Calculated properties

r2SCAN+rVV10 predicts that Ni$_2$Pd$_2$Au$_3$In$_2$ [P$\bar{1}$] (P-1 order with 57% unlike pairs) (remark: doubtful: it includes the strain energy of another functional's geometry) has an energy relative to the Cm order of -4.924 meV/atom.
HSE12s predicts that Ba3SrZn3H14 [P31m] has a calculated band gap of 2.06 eV.
GAM predicts that V2Nb2C3 [C2/m] (remark: doubtful: it includes the strain energy of another functional's geometry) has an energy of formation of -0.08 eV/atom.
vdW-DF-C09 predicts that La2Ir4GaGe3 [P-4m2] has a density of states within about 0.2 eV of the Fermi level of 0.617 states/eV per atom.
HSE03 gives AuAs$_3$O$_8$ [C2/m] a calculated band gap of 1.58 eV.
PET-OMAD-S (machine-learned potential) predicts that RhAg$_3$Cu$_4$ [P2/m] (+1.6% biaxial strain in the (001) plane) has an energy relative to the unstrained cell of 5.451 meV/atom and a mean in-plane stress, positive in tension of 3.841 GPa.
SCAN gives Mg$_3$VRh$_4$ [R$\bar{3}$m] a density of states within about 0.2 eV of the Fermi level of 0.424 states/eV per atom.
WC predicts that SrW2O6 [P-31m] has a calculated band gap of 0.00 eV.
PET-MAD-S 1.6 (machine-learned potential) predicts that BaZnCd$_6$ [P4/mmm] (+2% biaxial strain in the (110) plane, other dimensions held) has an energy relative to the unstrained cell of 5.975 meV/atom and a mean in-plane stress, positive in tension of 1.753 GPa.
DFT-PBEsol gives CuPd$_5$Cd$_2$ [I4/mmm] (on the lattice of AgPd5Cd2) a density of states within about 0.2 eV of the Fermi level of 0.659 states/eV per atom.
optB88-vdW predicts that C$_3$H$_5$AuClN [P2$_1$/m] (at 2 GPa) has a calculated band gap of 3.06 eV.
DFT-r2SCAN predicts that NiTi [P31m] has a spin polarisation near the Fermi level of 21.91 % and a largest spin moment on one atom of 0.364 μB.